{"compound": "Hf₂V₂CN₃", "space_group": "P4/mmm", "method": "DFT (LDA)", "DOS near EF (about ±0.2 eV) [states/eV per atom]": 0.666, "spin polarization around the Fermi energy [%]": 13.15}
{"compound": "Mg₄Rh₃Ir", "space_group": "R-3m", "method": "DFT-PBEsol", "DOS near EF (about ±0.2 eV) [states/eV per atom]": 0.774, "Voigt–Reuss–Hill shear modulus [GPa]": 63.82, "Young's modulus (Voigt–Reuss–Hill average) [GPa]": 165.3, "elastic stiffness coefficient c11 [GPa]": 235.9, "elastic stiffness coefficient c12 [GPa]": 92.55, "elastic stiffness coefficient c13 [GPa]": 75.24}
{"compound": "TaHfMo₄", "space_group": "P-3m1", "method": "DFT (r2SCAN)", "DOS near EF (about ±0.2 eV) [states/eV per atom]": 0.706, "Drude plasma energy ħω_p averaged over directions [eV]": 6.387, "in-plane Drude plasma frequency [eV]": 6.358, "Drude ħω_p (c-axis component) [eV]": 6.445, "product of resistivity and electron mean free path, averaged over directions [10⁻¹⁶ Ω m²]": 7.964, "in-plane ρ0 × λ (⊥ c) [10⁻¹⁶ Ω m²]": 8.020}
{"compound": "Tl3H2F", "space_group": "Immm", "system": "at 1.5 GPa", "method": "DFT-PBEsol", "DOS near EF (about ±0.2 eV) [states/eV per atom]": 0.326}
{"compound": "Y₃PdMg₂", "space_group": "P4/mmm", "method": "mBEEF", "DOS near EF (about ±0.2 eV) [states/eV per atom]": 0.824}
{"compound": "MoFe₄", "space_group": "I4/m", "method": "optPBE-vdW", "DOS near EF (about ±0.2 eV) [states/eV per atom]": 0.741, "spin polarization around the Fermi energy [%]": 6.21, "largest local magnetic moment (spin contribution) [μB]": 2.194}
{"compound": "SrHgSn", "space_group": "P63mc", "system": "+2% uniaxial strain along [0001]", "method": "BEEF-vdW", "DOS near EF (about ±0.2 eV) [states/eV per atom]": 0.213, "energy relative to the unstrained structure [meV/atom]": 0.813, "tension-positive uniaxial stress [GPa]": 0.442}
{"compound": "L12 NiPt₃", "method": "HSE12s", "DOS near EF (about ±0.2 eV) [states/eV per atom]": 0.623, "largest local magnetic moment (spin contribution) [μB]": 1.523}